Calculated properties

r2SCAN+U predicts that CrCaB<sub>3</sub>O<sub>7</sub> [Cmme] has a DOS effective mass m<sub>d</sub>* of the conduction band of 2.2 m_e, a 300 K effective density of conduction-band states N<sub>C</sub> of 8.5e+19 per cm³, a spacing of the two lowest conduction bands in the spin channel of the CBM of 0.53 eV, a separation between the spin-up and spin-down conduction band minima of 0.83 eV, a m<sub>h</sub>* of 3.6 m_e and a density-of-states mass m<sub>d</sub>* for holes of 2.0 m_e.
r2SCAN predicts that U<sub>2</sub>FeSe<sub>5</sub> [C2/c] has a DOS effective mass m<sub>d</sub>* of the conduction band of 14 m_e, a 300 K effective density of conduction-band states N<sub>C</sub> of 1.2e+21 per cm³, a spacing of the two lowest conduction bands in the spin channel of the CBM of 0.01 eV, a m<sub>h</sub>* of 0.51 m_e, a density-of-states mass m<sub>d</sub>* for holes of 0.62 m_e and a hole effective density of states (Nv) at 300 K of 1.2e+19 per cm³.
r2SCAN+rVV10 gives SnBiCsTe<sub>3</sub> [P2<sub>1</sub>/m] a DOS effective mass m<sub>d</sub>* of the conduction band of 0.82 m_e, a 300 K effective density of conduction-band states N<sub>C</sub> of 1.9e+19 per cm³, a spacing of the two lowest CBs of 0.30 eV, a m<sub>h</sub>* of 0.75 m_e, a density-of-states mass m<sub>d</sub>* for holes of 2.0 m_e and a hole effective density of states (Nv) at 300 K of 7.1e+19 per cm³.
r2SCAN gives HfMgNa<sub>2</sub>Se<sub>4</sub> [P2/m] a DOS effective mass m<sub>d</sub>* of the conduction band of 1.5 m_e, a 300 K effective density of conduction-band states N<sub>C</sub> of 4.7e+19 per cm³, a spacing of the two lowest CBs of 1.35 eV, a m<sub>h</sub>* of 0.87 m_e, a density-of-states mass m<sub>d</sub>* for holes of 1.9 m_e and a hole effective density of states (Nv) at 300 K of 6.4e+19 per cm³.
r2SCAN predicts that K<sub>3</sub>HgN<sub>5</sub>O<sub>11</sub> [Pnma] has a DOS effective mass m<sub>d</sub>* of the conduction band of 18 m_e, a 300 K effective density of conduction-band states N<sub>C</sub> of 1.9e+21 per cm³, a spacing of the two lowest CBs of 0.00 eV, a m<sub>h</sub>* of 12 m_e, a density-of-states mass m<sub>d</sub>* for holes of 12 m_e and a hole effective density of states (Nv) at 300 K of 1e+21 per cm³.
r2SCAN predicts that Sr<sub>2</sub>BaTeO<sub>6</sub> [P2<sub>1</sub>/c] has a DOS effective mass m<sub>d</sub>* of the conduction band of 0.50 m_e, a 300 K effective density of conduction-band states N<sub>C</sub> of 8.9e+18 per cm³, a spacing of the two lowest CBs of 0.05 eV, a m<sub>h</sub>* of 3.9 m_e, a density-of-states mass m<sub>d</sub>* for holes of 4.9 m_e and a hole effective density of states (Nv) at 300 K of 2.7e+20 per cm³.
r2SCAN predicts that Zr<sub>2</sub>LaLiN<sub>4</sub> [Cmcm] has a DOS effective mass m<sub>d</sub>* of the conduction band of 0.45 m_e, a 300 K effective density of conduction-band states N<sub>C</sub> of 7.6e+18 per cm³, a spacing of the two lowest CBs of 0.65 eV, a m<sub>h</sub>* of 1.1 m_e, a density-of-states mass m<sub>d</sub>* for holes of 1.9 m_e and a hole effective density of states (Nv) at 300 K of 6.8e+19 per cm³.
r2SCAN gives Na<sub>2</sub>H<sub>2</sub>Se [C2/c] a DOS effective mass m<sub>d</sub>* of the conduction band of 0.55 m_e, a 300 K effective density of conduction-band states N<sub>C</sub> of 1e+19 per cm³, a spacing of the two lowest CBs of 1.59 eV, a m<sub>h</sub>* of 2.4 m_e, a density-of-states mass m<sub>d</sub>* for holes of 6.1 m_e and a hole effective density of states (Nv) at 300 K of 3.8e+20 per cm³.